Calculated properties

DD-PBE0 on HSE06 geometries gives silicon-site germanium next to interstitial hydrogen in β-silicon nitride (charge 0, spin 1/2, about Cs symmetry, nucleus: N with 3 Si at 1.74 Å, 3.61 Å from the atom with the most spin) (remark: this charge is never the stable one) a ¹⁴N Fermi contact hyperfine constant of 1.79 MHz, a ¹⁴N dipolar HFCC A_dip (A∥ = A_iso + 2A_dip) of 0.97 MHz, a CQ(¹⁴N) of -2.34 MHz and a N↑ − N↓ in the atom's Voronoi cell of 0.025 electrons. HSE06 hybrid DFT predicts that interstitial nickel in α-gallium(III) nitride (charge +2, spin 1, about C3v symmetry, nucleus: N with 4 Ga at 2.01 to 2.06 Å and 1 Ni at 2.08 Å, 2.08 Å from the atom with the most spin, mean of 3 alike) has a ¹⁴N Fermi contact hyperfine constant of 8.98 MHz, a ¹⁴N dipolar HFCC A_dip (A∥ = A_iso + 2A_dip) of 1.93 MHz, a CQ(¹⁴N) of 0.78 MHz, a nuclear quadrupole coupling asymmetry η of 0.46, a N↑ − N↓ in the atom's Voronoi cell of 0.056 electrons and an atomic s spin population ρs (PAW sphere) of 0.006 electrons. HSE06 hybrid DFT gives aluminum-site phosphorus in wurtzite aluminum nitride (space group P6_3mc, hexagonal) (charge +1, spin 1/2, about Cs symmetry, nucleus: N with 1 P at 1.75 Å and 3 Al at 1.93 to 1.96 Å, 1.75 Å from the atom with the most spin) (remark: this charge is never the stable one) a ¹⁴N Fermi contact hyperfine constant of 49.5 MHz, a ¹⁴N dipolar HFCC A_dip (A∥ = A_iso + 2A_dip) of 3.20 MHz, a CQ(¹⁴N) of 2.32 MHz, a nuclear quadrupole coupling asymmetry η of 0.33, a N↑ − N↓ in the atom's Voronoi cell of 0.088 electrons and an atomic s spin population ρs (PAW sphere) of 0.015 electrons.